Computed values

r²SCAN+rVV10 predicts that antimony-121 Mössbauer spectra of Ca₄Sb₂Te (I4̄2d, #122) has a Sb Mössbauer isomer shift with respect to InSb of 1.59 mm/s, a nuclear quadrupole coupling constant of antimony of -2.26 mm/s, a principal EFG component Vzz at the Sb site of 5.16 ×10²¹ V/m² and an antimony electric field gradient (EFG) asymmetry parameter of 0.72.

r²SCAN+rVV10 gives antimony-121 Mössbauer spectra of Ba₂Pd₄Bi₃Sb (P4̄m2, #115) a Sb Mössbauer isomer shift with respect to InSb of -0.22 mm/s, a nuclear quadrupole coupling constant of antimony of 7.34 mm/s, a principal EFG component Vzz at the Sb site of -16.7 ×10²¹ V/m² and an antimony electric field gradient (EFG) asymmetry parameter of 0.00.

r²SCAN+rVV10 gives antimony-121 Mössbauer spectra of AgPdSbSe₃ (P2₁2₁2₁, #19) a Sb Mössbauer isomer shift with respect to InSb of -5.12 mm/s, a nuclear quadrupole coupling constant of antimony of 7.56 mm/s, a principal EFG component Vzz at the Sb site of -17.2 ×10²¹ V/m² and an antimony electric field gradient (EFG) asymmetry parameter of 0.50.

r²SCAN+rVV10 predicts that antimony-121 Mössbauer spectra of BaMg₂Sb₂ (P3̄m1, #164) has a Sb Mössbauer isomer shift with respect to InSb of 1.44 mm/s, a nuclear quadrupole coupling constant of antimony of 0.39 mm/s, a principal EFG component Vzz at the Sb site of -0.89 ×10²¹ V/m² and an antimony electric field gradient (EFG) asymmetry parameter of 0.00.

DFT-r2SCAN gives the 121Sb Mössbauer spectrum of Sr6Au5Sb (Immm) a Sb Mössbauer isomer shift with respect to InSb of 0.84 mm/s, a nuclear quadrupole coupling constant of antimony of 1.00 mm/s, a principal EFG component Vzz at the Sb site of -2.28 ×10²¹ V/m² and an antimony electric field gradient (EFG) asymmetry parameter of 0.21.

r²SCAN+rVV10 predicts that antimony-121 Mössbauer spectra of CsSnSbSe₃ (P2₁/m, #11) has a Sb Mössbauer isomer shift with respect to InSb of -8.08 mm/s, a nuclear quadrupole coupling constant of antimony of 2.03 mm/s, a principal EFG component Vzz at the Sb site of -4.63 ×10²¹ V/m² and an antimony electric field gradient (EFG) asymmetry parameter of 0.07.

DFT-r2SCAN gives the 121Sb Mössbauer spectrum of CePt5Sb (P-1) a Sb Mössbauer isomer shift with respect to InSb of 1.12 mm/s, a nuclear quadrupole coupling constant of antimony of 10.59 mm/s, a principal EFG component Vzz at the Sb site of -24.1 ×10²¹ V/m² and an antimony electric field gradient (EFG) asymmetry parameter of 0.04.

DFT-r2SCAN gives antimony-121 Mössbauer spectra of skutterudite PrRu₄Sb₁₂ a Sb Mössbauer isomer shift with respect to InSb of -0.29 mm/s, a nuclear quadrupole coupling constant of antimony of 8.36 mm/s, a principal EFG component Vzz at the Sb site of -19.1 ×10²¹ V/m² and an antimony electric field gradient (EFG) asymmetry parameter of 0.42.

DFT-r2SCAN predicts that antimony-121 Mössbauer spectra of Pd₅GaSb (P4/mmm, #123) has a Sb Mössbauer isomer shift with respect to InSb of 1.97 mm/s, a nuclear quadrupole coupling constant of antimony of 3.27 mm/s, a principal EFG component Vzz at the Sb site of -7.46 ×10²¹ V/m² and an antimony electric field gradient (EFG) asymmetry parameter of 0.00.

DFT-r2SCAN gives antimony-121 Mössbauer spectra of MnPd₅Sb (P4/mmm, #123) a Sb Mössbauer isomer shift with respect to InSb of 1.62 mm/s, a nuclear quadrupole coupling constant of antimony of 1.86 mm/s, a principal EFG component Vzz at the Sb site of -4.24 ×10²¹ V/m² and an antimony electric field gradient (EFG) asymmetry parameter of 0.00.

DFT-r2SCAN predicts that the 121Sb Mössbauer spectrum of Y8Ge5Sb (I-4) has a Sb Mössbauer isomer shift with respect to InSb of 1.55 mm/s, a nuclear quadrupole coupling constant of antimony of -3.81 mm/s, a principal EFG component Vzz at the Sb site of 8.68 ×10²¹ V/m² and an antimony electric field gradient (EFG) asymmetry parameter of 0.00.

DFT-r2SCAN predicts that the 121Sb Mössbauer spectrum of YPt7Sb2P2 (I4/mmm) has a Sb Mössbauer isomer shift with respect to InSb of -1.30 mm/s, a nuclear quadrupole coupling constant of antimony of 6.77 mm/s, a principal EFG component Vzz at the Sb site of -15.4 ×10²¹ V/m² and an antimony electric field gradient (EFG) asymmetry parameter of 0.00.

r²SCAN+rVV10 gives antimony-121 Mössbauer spectra of Ho₄Sb₃ (I4̄3d, #220) a Sb Mössbauer isomer shift with respect to InSb of 1.75 mm/s, a nuclear quadrupole coupling constant of antimony of -3.55 mm/s, a principal EFG component Vzz at the Sb site of 8.10 ×10²¹ V/m² and an antimony electric field gradient (EFG) asymmetry parameter of 0.00.

r²SCAN+rVV10 gives antimony-121 Mössbauer spectra of La₆MnSb₂ (P6̄2m, #189) a Sb Mössbauer isomer shift with respect to InSb of 1.37 mm/s, a nuclear quadrupole coupling constant of antimony of -0.73 mm/s, a principal EFG component Vzz at the Sb site of 1.67 ×10²¹ V/m² and an antimony electric field gradient (EFG) asymmetry parameter of 0.00.

r²SCAN+rVV10 gives antimony-121 Mössbauer spectra of AgSbP₂S₆ (P1̄, #2) a Sb Mössbauer isomer shift with respect to InSb of -7.47 mm/s, a nuclear quadrupole coupling constant of antimony of 3.85 mm/s, a principal EFG component Vzz at the Sb site of -8.79 ×10²¹ V/m² and an antimony electric field gradient (EFG) asymmetry parameter of 0.24.

DFT-r2SCAN gives antimony-121 Mössbauer spectra of CuSbBO₅ (C2/c, #15) a Sb Mössbauer isomer shift with respect to InSb of 8.65 mm/s, a nuclear quadrupole coupling constant of antimony of 3.62 mm/s, a principal EFG component Vzz at the Sb site of -8.25 ×10²¹ V/m² and an antimony electric field gradient (EFG) asymmetry parameter of 0.77.

DFT-r2SCAN gives the 121Sb Mössbauer spectrum of CaPd2Sb (R-3m) a Sb Mössbauer isomer shift with respect to InSb of 2.20 mm/s, a nuclear quadrupole coupling constant of antimony of -1.05 mm/s, a principal EFG component Vzz at the Sb site of 2.38 ×10²¹ V/m² and an antimony electric field gradient (EFG) asymmetry parameter of 0.00.

DFT-r2SCAN gives antimony-121 Mössbauer spectra of Ni₈GaSb₂ (C2/m, #12) a Sb Mössbauer isomer shift with respect to InSb of 2.14 mm/s, a nuclear quadrupole coupling constant of antimony of 4.35 mm/s, a principal EFG component Vzz at the Sb site of -9.92 ×10²¹ V/m² and an antimony electric field gradient (EFG) asymmetry parameter of 0.92.

DFT-r2SCAN gives antimony-121 Mössbauer spectra of Ag₃SbS₄ (Pmn2₁, #31) a Sb Mössbauer isomer shift with respect to InSb of 1.50 mm/s, a nuclear quadrupole coupling constant of antimony of 0.27 mm/s, a principal EFG component Vzz at the Sb site of -0.63 ×10²¹ V/m² and an antimony electric field gradient (EFG) asymmetry parameter of 0.92.

r²SCAN+rVV10 predicts that antimony-121 Mössbauer spectra of La₅IrSb₂ (Pnma, #62) has a Sb Mössbauer isomer shift with respect to InSb of 1.44 mm/s, a nuclear quadrupole coupling constant of antimony of 2.31 mm/s, a principal EFG component Vzz at the Sb site of -5.28 ×10²¹ V/m² and an antimony electric field gradient (EFG) asymmetry parameter of 0.11.

r²SCAN+rVV10 gives antimony-121 Mössbauer spectra of BaPdSnSb (Cmcm, #63) a Sb Mössbauer isomer shift with respect to InSb of -0.67 mm/s, a nuclear quadrupole coupling constant of antimony of 13.78 mm/s, a principal EFG component Vzz at the Sb site of -31.4 ×10²¹ V/m² and an antimony electric field gradient (EFG) asymmetry parameter of 0.76.

r²SCAN+rVV10 predicts that antimony-121 Mössbauer spectra of Li₂Ba₂SbP (P6̄m2, #187) has a Sb Mössbauer isomer shift with respect to InSb of 1.62 mm/s, a nuclear quadrupole coupling constant of antimony of -2.33 mm/s, a principal EFG component Vzz at the Sb site of 5.33 ×10²¹ V/m² and an antimony electric field gradient (EFG) asymmetry parameter of 0.00.

DFT-r2SCAN predicts that antimony-121 Mössbauer spectra of RbSb(SO₄)F₂ (Pna2₁, #33) has a Sb Mössbauer isomer shift with respect to InSb of -6.63 mm/s, a nuclear quadrupole coupling constant of antimony of 16.29 mm/s, a principal EFG component Vzz at the Sb site of -37.2 ×10²¹ V/m² and an antimony electric field gradient (EFG) asymmetry parameter of 0.21.

r²SCAN+rVV10 predicts that antimony-121 Mössbauer spectra of K₈AlSb₄ (Fd3̄m, #227) has a Sb Mössbauer isomer shift with respect to InSb of 0.77 mm/s, a nuclear quadrupole coupling constant of antimony of -7.36 mm/s, a principal EFG component Vzz at the Sb site of 16.8 ×10²¹ V/m² and an antimony electric field gradient (EFG) asymmetry parameter of 0.00.

r²SCAN+rVV10 gives antimony-121 Mössbauer spectra of Y₄Bi₂SbAs (P2/m, #10) a Sb Mössbauer isomer shift with respect to InSb of 1.50 mm/s, a nuclear quadrupole coupling constant of antimony of 0.49 mm/s, a principal EFG component Vzz at the Sb site of -1.11 ×10²¹ V/m² and an antimony electric field gradient (EFG) asymmetry parameter of 0.63.

DFT-r2SCAN predicts that antimony-121 Mössbauer spectra of Pd₈GeSb₂ (Immm, #71) has a Sb Mössbauer isomer shift with respect to InSb of 1.80 mm/s, a nuclear quadrupole coupling constant of antimony of -2.15 mm/s, a principal EFG component Vzz at the Sb site of 4.91 ×10²¹ V/m² and an antimony electric field gradient (EFG) asymmetry parameter of 0.79.

DFT-r2SCAN predicts that antimony-121 Mössbauer spectra of rhombohedral pyrochlore La₃Zn₂Sb₃O₁₄ has a Sb Mössbauer isomer shift with respect to InSb of 8.00 mm/s, a nuclear quadrupole coupling constant of antimony of 6.77 mm/s, a principal EFG component Vzz at the Sb site of -15.4 ×10²¹ V/m² and an antimony electric field gradient (EFG) asymmetry parameter of 0.06.

r²SCAN+rVV10 predicts that antimony-121 Mössbauer spectra of Y₆Sn₂SbTe₃ (C2/m, #12) has a Sb Mössbauer isomer shift with respect to InSb of 1.63 mm/s, a nuclear quadrupole coupling constant of antimony of -0.85 mm/s, a principal EFG component Vzz at the Sb site of 1.94 ×10²¹ V/m² and an antimony electric field gradient (EFG) asymmetry parameter of 0.52.

r²SCAN+rVV10 gives antimony-121 Mössbauer spectra of Rb₂K₂HgSb₂ (R3̄m, #166) a Sb Mössbauer isomer shift with respect to InSb of 0.49 mm/s, a nuclear quadrupole coupling constant of antimony of -10.40 mm/s, a principal EFG component Vzz at the Sb site of 23.7 ×10²¹ V/m² and an antimony electric field gradient (EFG) asymmetry parameter of 0.00.

r²SCAN+rVV10 gives antimony-121 Mössbauer spectra of SbSF (Pnma, #62) a Sb Mössbauer isomer shift with respect to InSb of -7.30 mm/s, a nuclear quadrupole coupling constant of antimony of 12.29 mm/s, a principal EFG component Vzz at the Sb site of -28.0 ×10²¹ V/m² and an antimony electric field gradient (EFG) asymmetry parameter of 0.04.

DFT-r2SCAN gives antimony-121 Mössbauer spectra of BaSbF₇ (P2₁/c, #14) a Sb Mössbauer isomer shift with respect to InSb of 9.95 mm/s, a nuclear quadrupole coupling constant of antimony of -1.51 mm/s, a principal EFG component Vzz at the Sb site of 3.44 ×10²¹ V/m² and an antimony electric field gradient (EFG) asymmetry parameter of 0.82.

DFT-r2SCAN gives the 121Sb Mössbauer spectrum of YScCmSbO7 (Imma) a Sb Mössbauer isomer shift with respect to InSb of 8.14 mm/s, a nuclear quadrupole coupling constant of antimony of -4.96 mm/s, a principal EFG component Vzz at the Sb site of 11.3 ×10²¹ V/m² and an antimony electric field gradient (EFG) asymmetry parameter of 0.31.